| Crystal | Case | Theory | Remark | Result |
|---|---|---|---|---|
| a free-standing (111) film of 5 cation layers cut from monoclinic (P21/c) Hf0.5Zr0.5O2 | Hf and Zr in alternate planes, 2×1 cell, bare | r²SCAN+rVV10 | not checked against measurements | surface energy (mean of both faces) 1.64 J/m²; energy with respect to the bulk monoclinic (P21/c) phase 502.5 meV per cation; vacuum-level difference ΔE_vac between the two sides (absolute value) 0.01 eV |
| Pca2_1 HfO2 (100) slab in vacuum (6 cation layers) | polar axis c, with 2 HCl taken up on each face per 25 Å² cell | PBEsol on r²SCAN+rVV10 geometries | not checked against measurements | surface energy (mean of both faces, relative to the crystal and free HCl at 0 K) -0.03 J/m²; relative energy (references: bulk monoclinic P21/c and free HCl, 0 K) 51.2 meV per cation; polymorph energy of the bulk from which the slab was cut, measured from the monoclinic (P21/c) bulk 60.0 meV per cation; mean HCl uptake energy per molecule, relative to the adsorbate-free film (negative if downhill) -1.314 eV |
| m-ZrO2 (100) slab in vacuum (P21/c, 6 cation layers) | with 4 H2O taken up on each face per 28 Å² cell | HSE06 on r²SCAN+rVV10 geometries | the same calculation in r2SCAN+rVV10 missed its lab check | surface energy (mean of both faces, relative to the crystal and free H2O at 0 K) -0.61 J/m²; mean H2O uptake energy per molecule, relative to the adsorbate-free film (negative if downhill) -0.965 eV |